Computed values

DFT-r2SCAN predicts that Ta2Nb7 (C2/m) has a distance from niobium to the closest atom in its first coordination shell of 2.826 Å and a first-shell Nb bond distance (max.) of 3.343 Å.